- tungsten zirconium oxide (W₃ZrO₈) (space group P2/m, no. 10): DFT-PBE enthalpy of formation -2.11 eV/atom
- lithium chromium tin oxide (Li₄Cr₅Sn₃O₁₆) (space group Cm, no. 8): PBE+U enthalpy of formation -2.23 eV/atom
- MgZn2S3 (space group Cc): PBEsol+D3(BJ) (remark: doubtful: it includes the strain energy of another functional's geometry) enthalpy of formation -1.08 eV/atom
- β-silicon carbide: revTPSS (remark: doubtful: it includes the strain energy of another functional's geometry) enthalpy of formation -0.37 eV/atom; vs experiment: formation enthalpy -65.3 kJ/mol (β, cubic, 298 K)